triclinic Cu5Zr3 (P1, triclinic); r²SCAN; volume: 15.8 Å3/atom
Li2IrTeSe5 (P21/m); r2SCAN+rVV10; calculated minimum vertical gap between the valence and conduction bands: 1.04 eV
MgAl3O (P3m1); r²SCAN; volume: 14.4 Å3/atom
monoclinic VPO5 (C2/c, monoclinic); r²SCAN; calculated minimum vertical gap between the valence and conduction bands: 2.17 eV